Compound	Space group	Method	Modulus of elasticity in shear [GPa]	Young's modulus [GPa]
LaNbO4	P2/c	DFT (r2SCAN)	57	151
BaDy2O4	Pnma	DFT (r2SCAN)	64	165
Li1 Pt1 Sc1 Si1	F4̄3m	DFT (r2SCAN)	69	175
potassium orthostannate	P1̄	DFT (r2SCAN)	16	41
Al7 Si1	Fm3̄m	DFT (r2SCAN)	32	85
Be38 Hf1 Li4 Lu2 Pt9	P3m1	DFT (r2SCAN)	116	274
VRu3	Pm-3m	DFT (PBEsol)	155	398
LaNiP	P63/mmc	DFT (r2SCAN)	51	133
Al2 Ge1 O5	Pnma	DFT (r2SCAN)	83	213
B2 Re1 Y1	Pnma	DFT (r2SCAN)	143	351
Cu2 Li1 Mn6 Te9	Pmmn	DFT (r2SCAN)	8	21
Ga2 Ge1 Te1	Pmc2₁	r2SCAN+rVV10	33	83
Mg4 S5 V1	I4/m	r2SCAN+rVV10	60	145
Bi6 Sb2 Se1 Sn1	C2	r2SCAN+rVV10	17	46
Au5 Re2 Ta3	P4/mmm	DFT (r2SCAN)	54	149
In1 K1 P1	C2/m	r2SCAN+rVV10	11	29
La1 O8 Tl1 W2	C2/c	r2SCAN+rVV10	41	108
magnesium gallate	P2₁3	DFT (r2SCAN)	89	231
Mg7In4	P-6m2	DFT (r2SCAN)	24	60
Na4Al4Ge12Si7	I-43m	DFT (r2SCAN)	37	93
Fe3 In1 O6	Ia3̄	r2SCAN+U	74	198
Cr1 O8 Rb1 Ti1 V2	Cm	DFT (r2SCAN)	62	164
Al1 As4 Ga1 Ge1 Hg1	P4̄2₁m	DFT (r2SCAN)	39	97
Ba2Si3O8	P21	DFT (r2SCAN)	35	88
Ir4 Ti3 W1	I4/mmm	DFT (r2SCAN)	98	263
As4 Ca1 Gd2 Th1	P2/m	r2SCAN+rVV10	50	124
Al1 Nb2 Ta1	P4₂/mmc	DFT (r2SCAN)	49	134
Ag2 Al2 S1 Te3	C2	r2SCAN+rVV10	17	46
N3 Th1 V1	C2/c	DFT (r2SCAN)	48	130
Al3 Cu2	P3̄m1	DFT (r2SCAN)	65.3	165
lithium zinc germanate	Pmn2₁	DFT (PBEsol)	43	111
As4 Si3	C2/m	DFT (r2SCAN)	17	38